DFT results

GeHfCSn (space group R3m) was studied in rev-vdW-DF2, where its ΔE_f equals 0.2 eV per atom.